r2SCAN+U run on Cr5O12 (chromium oxide) [Pbcn], (100) slab, on: cation finished: adsorption energy of H2O on a metal or metalloid ion = -1.17 eV, adsorption energy of NH3 on a metal or metalloid ion = -1.69 eV, adsorption energy of H2O on a metal or metalloid ion less that of NH3 = 0.52 eV
r2SCAN+rVV10 run on CuB2C8N8 [C2/m] finished: exfoliation energy = 25.7 meV/Å², exfoliation energy without the dispersion term = 14.2 meV/Å²